Simulation summary

According to rev-vdW-DF2, Rb$_6$PtGe$_2$O$_2$S$_6$ in P$\bar{1}$, no. 2 has a formation energy of -1.19 eV per atom.
According to HSE06+D3, Cs$_2$CaSnF$_6$ in Fm$\bar{3}$m, no. 225 has a formation energy of -3.09 eV per atom.
At the DFT-r2SCAN level, YMgSi$_2$O$_5$N in C2, no. 5 shows a formation energy of -3.01 eV per atom.
According to HSE06+D3, gallium phosphide has a formation energy of -0.51 eV per atom. In the lab, GaP (F-43m) shows a formation enthalpy of -103.8 kJ/mol (from red phosphorus).
At the DFT-r2SCAN level, K$_3$Na(TeO$_3$)$_2$ in P$\bar{3}$, no. 147 shows a formation energy of -1.62 eV per atom.
According to DFT-r2SCAN, Sc$_3$Pt$_8$In$_{19}$ in P6$_3$/mmc, no. 194 (NM calculation) has a formation energy of -0.58 eV per atom.
At the r2SCAN+rVV10 level, MgP3Te in P21 shows a formation energy of -0.37 eV per atom.
According to DFT-r2SCAN, Sr$_2$ZnF$_2$ in I4/mmm, no. 139 has a formation energy of -2.51 eV per atom.
At the DFT-r2SCAN level, CuHgGaTe3 in Cm shows a formation energy of -0.29 eV per atom.
At the DFT-r2SCAN level, Hf2Ta in P-3m1 shows a formation energy of 0.18 eV per atom.
According to DFT-r2SCAN, V$_6$GeAs in Pm$\bar{3}$, no. 200 has a formation energy of -0.47 eV per atom.
According to r2SCANh, BiInO3 in Pna21 has a formation energy of -1.51 eV per atom.
According to DFT-r2SCAN, Gd2Hf2O7 in Fd-3m has a formation energy of -3.82 eV per atom.
At the r2SCAN+D4 level, Bi$_2$Sb$_2$Te$_3$ in R$\bar{3}$m, no. 166 shows a formation energy of -0.18 eV per atom.
According to DFT-r2SCAN, sodium tetraiodoaluminate in Pnna, no. 52 has a formation energy of -1.02 eV per atom.
At the DFT-r2SCAN level, HfSn$_3$O$_8$ in Pmmm, no. 47 shows a formation energy of -2.34 eV per atom.